DFT-LDA gives BiAs7S12 [No. 6] ((010) in-plane biaxial strain of -1.6%) a calculated E_g (direct) of 0.815 eV.
HSE06 hybrid DFT predicts that BaScAuTe3 [Cmcm] (-1.6% biaxial strain in the (001) plane) has a calculated E_g (direct) of 1.129 eV, a strain energy E_s of 4.754 meV/atom and an average in-plane stress (σ_xx + σ_yy)/2 (tensile > 0) of -1.617 GPa.
r²SCAN0+SOC predicts that CsZnP [No. 187] has a calculated E_g (direct) of 2.383 eV.
PBE0-1/3 gives W2MoTe6 [No. 187] a calculated E_g (direct) of 2.408 eV.
GW (G0W0 from r²SCAN) gives Zn3S2Se [No. 186] (under an applied pressure of 8 GPa) a calculated E_g (direct) of 3.421 eV.
HSE06 hybrid DFT predicts that ScCuO3 [Pbcm] (on the lattice of YCuO3) has a calculated E_g (direct) of 2.462 eV and a median photon energy hν for optical transitions of 4.697 eV.
HSE06 hybrid DFT predicts that half-Heusler TiPtGe (-0.75% strain applied along the [110] axis) has a calculated E_g (direct) of 2.550 eV, a hole effective mass m_h* harmonically averaged over directions of 0.634 m₀, a strain energy E_s of 0.609 meV/atom and a σ_uniaxial (tensile > 0) of -1.485 GPa.
HSE06+D3 predicts that C3H9ClSi [P21/m] (at 4 GPa) has a calculated E_g (direct) of 7.679 eV and a hole effective mass m_h* harmonically averaged over directions of 1.425 m₀.
HSEsol predicts that ordered Cd0.5Zn0.5Te [No. 115] (+3% strain applied along the [110] axis) has a calculated E_g (direct) of 1.496 eV and a median photon energy hν for optical transitions of 4.891 eV.
B1WC predicts that BaTi2O5 [No. 62] (+0.8% strain applied along the [010] axis) has a calculated E_g (direct) of 4.467 eV.
sX-LDA predicts that Ge6SSe4Te [No. 156] has a calculated E_g (direct) of 0.748 eV.
HSE06+D3(BJ) predicts that C6H4N2Se [P21/c] (at 1.5 GPa) has a calculated E_g (direct) of 4.196 eV.
HSE06 hybrid DFT predicts that cubic ScPb2TaO6 (under an applied pressure of 6 GPa) has a calculated E_g (direct) of 3.664 eV.
HSE06 hybrid DFT predicts that Cd2Zn5S4Se3 [No. 160] has a calculated E_g (direct) of 1.861 eV.
DFT (PBEsol) predicts that ZrTiPd2Si2 [P-4m2] has a calculated E_g (direct) of 0.780 eV.
DSH gives CFN [No. 129] a calculated E_g (direct) of 11.07 eV.
DD-r²SCANH gives CS2 [No. 64] (under an applied pressure of 1.5 GPa) a calculated E_g (direct) of 4.783 eV.
GW (G0W0 from r²SCAN) gives CN [No. 58] a calculated E_g (direct) of 6.611 eV.
HSE12+SOC predicts that LiZn2AlSe4 [No. 82] has a calculated E_g (direct) of 3.225 eV, a Hill shear modulus of 25.25 GPa, an E_Hill of 65.39 GPa, a C11 of 74.33 GPa, a C12 of 43.21 GPa and a C13 of 41.88 GPa.
HSE06 hybrid DFT predicts that MgCdHg2Se4 [Pmm2] has a calculated E_g (direct) of 1.057 eV.
r²SCANh gives ordered Mg0.5Cd0.5BeTe2 [No. 156] a calculated E_g (direct) of 2.571 eV.
HSEsol predicts that Ga3AlNP3 [No. 25] has a calculated E_g (direct) of 1.352 eV.
DD-r²SCANH gives P4S9 [No. 14] a calculated E_g (direct) of 4.202 eV.
vdW-DF-C09 gives Bi3S3O2 [No. 139] (under an applied pressure of 1 GPa) a calculated E_g (direct) of 0.307 eV.